{"compound": "Y2Ge2O7", "space_group": "C2/m", "system": "+1% biaxial strain in the (001) plane", "method": "DFT-PBEsol", "energy relative to the unstrained cell [meV/atom]": 1.359, "mean in-plane stress, positive in tension [GPa]": 1.705}
{"compound": "LiCuGa2Se4", "space_group": "I-4, tetragonal", "system": "uniaxial strain ∥ [110]: +1.5%, transverse dimensions constant", "method": "DFT-r2SCAN", "remark": "doubtful", "mean electronic relative permittivity": 7.135, "long-wavelength refractive index (mean over directions)": 2.671}
{"compound": "Sc3Ru2Pt", "space_group": "P4/mmm, tetragonal", "method": "DFT-PBEsol", "formation energy [eV/atom]": -0.81}
{"compound": "Li4HgN2", "space_group": "R-3m", "method": "DFT-PBEsol", "elastic constant C13 [GPa]": 28.72, "elastic constant C33 [GPa]": 235.3, "elastic constant C44 [GPa]": 37.32, "Poisson's ratio (Hill average)": 0.226, "longitudinal speed of sound in a polycrystal [km/s]": 4.786, "transverse speed of sound in a polycrystal [km/s]": 2.848}
{"compound": "Au2CdGeSe2S2", "space_group": "P1, triclinic", "method": "MACE-MPA-0 (machine-learned potential)", "formation energy [eV/atom]": -0.27}
{"compound": "Ni6GaAs", "space_group": "P4/mmm, tetragonal", "method": "DFT-r2SCAN", "density of states within about 0.2 eV of the Fermi level [states/eV per atom]": 0.677}
{"compound": "HfIrSn", "space_group": "F-43m, cubic", "method": "DFT (LDA)", "volume [Å³/atom]": 20.3}
{"compound": "Al4GeO8", "space_group": "C2/m, monoclinic", "system": "+1% [100] uniaxial strain", "method": "MACE-MPA-0 (machine-learned potential)", "energy relative to the unstrained cell [meV/atom]": 0.446, "uniaxial stress, positive in tension [GPa]": 1.487}
{"compound": "CdAl2Te2Se2", "space_group": "C2, monoclinic", "method": "DFT-HSE06", "computed smallest direct gap [eV]": 2.440}
{"compound": "NaTlZnS2", "space_group": "C2/m, monoclinic", "system": "using the NaTlCdS2 cell parameters", "method": "r2SCAN+SOC", "computed band gap [eV]": 1.70}
{"compound": "MnAsS4", "space_group": "C2/m, monoclinic", "method": "DFT-r2SCAN", "density of states within about 0.2 eV of the Fermi level [states/eV per atom]": 0.163, "spin polarisation near the Fermi level [%]": -9.90, "largest spin moment on one atom [μB]": 2.803}
{"compound": "K2NaInF6", "space_group": "Fm-3m", "method": "DFT-PBEsol", "highest zone-centre vibration of the computed cell [cm⁻¹]": 520.8}
{"compound": "ScGa3Al2N6", "space_group": "P-4m2", "method": "HLE16", "mean electronic relative permittivity": 4.961, "long-wavelength refractive index (mean over directions)": 2.227, "birefringence (extraordinary less ordinary index)": 0.012}
{"compound": "Fr3TeS", "space_group": "P-6, hexagonal", "method": "rMGGAC", "remark": "doubtful", "mean electron effective mass [m_e]": 0.86}
{"compound": "V2Al", "space_group": "I4/mmm, tetragonal", "method": "DFT-PBEsol", "density of states within about 0.2 eV of the Fermi level [states/eV per atom]": 0.903, "mean Fermi velocity [10⁵ m/s]": 2.866, "shear modulus (Hill average) [GPa]": 97.30, "Young's modulus (Hill average) [GPa]": 242.6, "elastic constant C11 [GPa]": 253.4, "elastic constant C12 [GPa]": 139.3}
{"compound": "BiSbTe2Br2", "space_group": "Pm", "method": "DD-RSH-CAM", "computed band gap [eV]": 1.53}
{"compound": "Ti4SnN2O", "space_group": "P-6m2, hexagonal", "method": "DFT-HSE06", "computed band gap [eV]": 0.00}
{"compound": "BaPdGe3", "space_group": "I4mm", "system": "at 2 GPa", "method": "MACE-MPA-0 (machine-learned potential)", "remark": "without LO-TO splitting", "highest zone-center phonon frequency [cm-1]": 193}
{"compound": "trirutile MgBi2O6", "system": "under biaxial strain of +0.5% in the (001) plane", "method": "r2SCAN+SOC", "energy relative to the unstrained cell [meV/atom]": 0.429, "mean in-plane stress, positive in tension [GPa]": 1.080}
{"compound": "Sc4BiSb3Te4", "space_group": "I4mm", "method": "DFT-r2SCAN", "remark": "without LO-TO splitting", "highest zone-center phonon frequency [cm-1]": 221}
{"compound": "Y3Ru2In", "space_group": "P4/mmm, tetragonal", "method": "DFT-r2SCAN", "density of states within about 0.4 eV of the Fermi level [states/eV per atom]": 0.492}
{"compound": "TeAt", "space_group": "P-1, triclinic", "method": "r2SCAN+D3(BJ)", "volume [Å³/atom]": 48.2}
{"compound": "C4N6", "space_group": "Cmce, orthorhombic", "system": "under an applied pressure of 6 GPa", "method": "r2SCAN+D3(BJ)", "lowest optical phonon at the zone centre (negative if imaginary) [cm⁻¹]": 93.36}
{"compound": "Ba2LaNbO6", "space_group": "R-3, rhombohedral", "system": "under biaxial strain of +1.6% in the (0001) plane", "method": "LDA (VWN)", "computed smallest direct gap [eV]": 3.173}
{"compound": "KIF6", "space_group": "R-3", "method": "SevenNet-0 (machine-learned potential)", "remark": "doubtful", "lowest optical phonon at the zone centre (negative if imaginary) [cm⁻¹]": -170.7}
{"compound": "orthorhombic copper germanium selenide", "system": "+1% biaxial strain in (001), no Poisson relaxation", "method": "PET-MAD-S 1.6 (machine-learned potential)", "remark": "without LO-TO splitting", "highest zone-center phonon frequency [cm-1]": 255}
{"compound": "InGeTe2", "space_group": "R-3m, rhombohedral", "method": "DFT-PBEsol", "lowest optical phonon at the zone centre (negative if imaginary) [cm⁻¹]": 69.12}
{"compound": "ScInN2", "space_group": "R-3m, rhombohedral", "system": "+2.4% biaxial strain in (0001), no Poisson relaxation", "method": "DFT-r2SCAN", "mean distance to the nearest neighbour [Å]": 2.315, "shortest distance from Sc to its first shell of neighbours [Å]": 2.298, "longest distance from Sc to its first shell of neighbours [Å]": 2.298}
{"compound": "Ag2GaBTe2Se2", "space_group": "C2", "method": "HSE12s", "remark": "doubtful: it includes the strain energy of another functional's geometry", "energy of mixing from Ag2GaBSe4 and Ag2GaBTe4 in the I-4 structure [meV/atom]": 11.34}
{"compound": "Al5P2As3", "space_group": "C2, monoclinic", "method": "DFT-r2SCAN", "mean distance from As to its 4 nearest neighbours [Å]": 2.452}
{"compound": "Pb4Sn2S3Se3", "space_group": "C2/m, monoclinic", "method": "MACE-MPA-0 (machine-learned potential)", "volume [Å³/atom]": 28.0}
{"compound": "CrMoCo8", "space_group": "P4/m, tetragonal", "method": "BEEF-vdW", "remark": "doubtful", "density of states within about 0.2 eV of the Fermi level [states/eV per atom]": 1.401, "spin polarisation near the Fermi level [%]": -44.20, "largest spin moment on one atom [μB]": 1.546}